First-principles data

| crystal | space group | system | functional | remark | result |
|---|---|---|---|---|---|
| ZnCN2 (zinc carbodiimide) | I-42d, no. 122 | self-trapped hole (STH) | r²SCAN | - | stabilisation energy of the self-trapped state 0.07 eV; level position above the VBM 1.15 eV; strain energy of the distorted lattice 1.08 eV |
| BeZnSi2As4 | I-4 | self-trapped hole | r²SCAN | no self-trapped carrier was found | stabilisation energy of the self-trapped state 0.00 eV |
| Al2GeSe | I-42d, no. 122 | self-trapped hole (STH) | r²SCAN | no self-trapped carrier was found | stabilisation energy of the self-trapped state 0.00 eV |
| zinc-blende beryllium selenide | - | self-trapped hole (STH) | r²SCAN | no self-trapped carrier was found | stabilisation energy of the self-trapped state 0.00 eV |
| ZnAlON | Pmc2_1, no. 26 | self-trapped hole (STH) | r²SCAN | - | stabilisation energy of the self-trapped state 0.11 eV; level position above the VBM 0.70 eV; strain energy of the distorted lattice 0.59 eV; migration barrier 0.03 eV |
| NH4MgPO4·6H2O | Pmn2_1, no. 31 | electron self-trapping | r2SCAN+rVV10 | no self-trapped carrier was found | stabilisation energy of the self-trapped state 0.00 eV |
| half-Heusler ScNiSb | F-43m | self-trapped hole | r²SCAN | no self-trapped carrier was found | stabilisation energy of the self-trapped state 0.00 eV |
| GeSiS4 | I-4 | self-trapped hole | r²SCAN | - | stabilisation energy of the self-trapped state 0.08 eV; level position above the VBM 0.69 eV; strain energy of the distorted lattice 0.61 eV |
| ZnInGaO4 (IGZO) | R3m, no. 160 | electron self-trapping | r²SCAN | no self-trapped carrier was found | stabilisation energy of the self-trapped state 0.00 eV |
| La2SnS5 | Pbam, no. 55 | self-trapped hole (STH) | r²SCAN | no self-trapped carrier was found | stabilisation energy of the self-trapped state 0.00 eV |
| CaHfTi2O7 | P-1, no. 2 | electron self-trapping | r²SCAN | - | stabilisation energy of the self-trapped state 0.59 eV; depth of the level below the bottom of the conduction band 1.34 eV; strain energy of the distorted lattice 0.75 eV; migration barrier 0.29 eV |
| LaCuS2 | P21/c | self-trapped hole | r²SCAN | no self-trapped carrier was found | stabilisation energy of the self-trapped state 0.00 eV |
| AgMg2GaTe4 | I-42m | self-trapped electron | r2SCAN+rVV10 | no self-trapped carrier was found | stabilisation energy of the self-trapped state 0.00 eV |
| BiSiTe3 | R-3 | self-trapped hole | r2SCAN+rVV10 | no self-trapped carrier was found | stabilisation energy of the self-trapped state 0.00 eV |
| MgHg3Se4 | P-43m, no. 215 | electron self-trapping | r2SCAN+rVV10 | no self-trapped carrier was found | stabilisation energy of the self-trapped state 0.00 eV |
| LaV2O6(IO3) | Pbcm | self-trapped hole | r²SCAN | - | stabilisation energy of the self-trapped state 0.57 eV; level position above the VBM 1.46 eV; strain energy of the distorted lattice 0.89 eV; migration barrier 0.27 eV |
| MgCuP | Pnma | self-trapped electron | r²SCAN | no self-trapped carrier was found | stabilisation energy of the self-trapped state 0.00 eV |
| BaBi2O6 | P-31m | self-trapped electron | r²SCAN | no self-trapped carrier was found | stabilisation energy of the self-trapped state 0.00 eV |
| orthorhombic CaTiO3 | Pnma | self-trapped electron | r²SCAN | By its imaginary polar vibration the perfect crystal would distort at 0 K, and these numbers are for the undistorted form; no self-trapped carrier was found | stabilisation energy of the self-trapped state 0.00 eV |
| CuScSb2S5 | Cmc2_1, no. 36 | electron self-trapping | r2SCAN+rVV10 | no self-trapped carrier was found | stabilisation energy of the self-trapped state 0.00 eV |
| SrSb2F12 | P-1, no. 2 | electron self-trapping | r2SCAN+rVV10 | - | stabilisation energy of the self-trapped state 1.32 eV; depth of the level below the bottom of the conduction band 3.46 eV; strain energy of the distorted lattice 2.14 eV; migration barrier 0.75 eV |
| wolframite-type scandium orthoniobate | - | self-trapped hole (STH) | r²SCAN | - | stabilisation energy of the self-trapped state 0.57 eV; level position above the VBM 1.66 eV; strain energy of the distorted lattice 1.09 eV; migration barrier 0.11 eV |
| WMoS4 | P-3m1, no. 164 | self-trapped hole (STH) | r2SCAN+rVV10 | no self-trapped carrier was found | stabilisation energy of the self-trapped state 0.00 eV |
| Ag3VSe3S | R3m | self-trapped electron | r2SCAN+rVV10 | no self-trapped carrier was found | stabilisation energy of the self-trapped state 0.00 eV |
| anorpiment (arsenious sulfide) | - | self-trapped hole (STH) | r2SCAN+rVV10 | no self-trapped carrier was found | stabilisation energy of the self-trapped state 0.00 eV |
| SnF4 (stannic fluoride) | I4/mmm, no. 139 | electron self-trapping | r2SCAN+rVV10 | no self-trapped carrier was found | stabilisation energy of the self-trapped state 0.00 eV |
| Ba(BF4)2 (barium tetrafluoroborate) | C2/m, no. 12 | self-trapped hole (STH) | r²SCAN | - | stabilisation energy of the self-trapped state 2.27 eV; level position above the VBM 6.86 eV; strain energy of the distorted lattice 4.59 eV; migration barrier 0.29 eV |
| Lu2WO6 | P212121 | self-trapped electron | r²SCAN | - | stabilisation energy of the self-trapped state 0.68 eV; depth of the level below the bottom of the conduction band 1.57 eV; strain energy of the distorted lattice 0.89 eV; migration barrier 0.19 eV |
| B3 magnesium telluride | - | electron self-trapping | r2SCAN+rVV10 | no self-trapped carrier was found | stabilisation energy of the self-trapped state 0.00 eV |
| beta-La2WO6 | P212121 | self-trapped electron | r²SCAN | - | stabilisation energy of the self-trapped state 0.84 eV; depth of the level below the bottom of the conduction band 1.82 eV; strain energy of the distorted lattice 0.98 eV; migration barrier 0.34 eV |
| Ba2P2S6 (barium hexathiodiphosphate(IV)) | P2_1/c, no. 14 | electron self-trapping | r2SCAN+rVV10 | - | stabilisation energy of the self-trapped state 0.58 eV; depth of the level below the bottom of the conduction band 1.89 eV; strain energy of the distorted lattice 1.31 eV |
| C10H8N6Se2Zn | Cmce, no. 64 | electron self-trapping | r2SCAN+rVV10 | - | stabilisation energy of the self-trapped state 0.31 eV; depth of the level below the bottom of the conduction band 0.83 eV; strain energy of the distorted lattice 0.52 eV |